First-principles data

Compound; Symmetry; Case; Functional; Remark; A_iso(¹⁷⁷Hf) [MHz]; ¹⁷⁷Hf anisotropic hyperfine parameter b (A∥ = a + 2b) [MHz]
monoclinic hafnium oxide; -; point defect Fe_Hf, charge +2, spin 3, about C1 symmetry, nucleus: Hf with 7 O at 2.02 to 2.23 Å, 3.91 Å from the atom with the most spin; r2SCAN on HSE06 geometries; "hardly checked against measurements for such a metal; a lower, rearranged state exists; the isotropic part lacks core polarization"; -5.01; 0.13
ordered Hf0.5Zr0.5O2; Pc; Va_O–H_i center, polar orthorhombic phase, Hf and Zr in alternate (001) planes, charge -2, spin 1/2, on the O site with 1 Hf and 2 Zr at a mean 2.11 Å, about C1 symmetry, nucleus: Hf with 7 O at 2.05 to 2.24 Å, 3.55 Å from the atom with the most spin; DD-PBE0 on HSE06 geometries; "hardly checked against measurements for such a metal; the isotropic part lacks core polarization"; 10.4; 0.21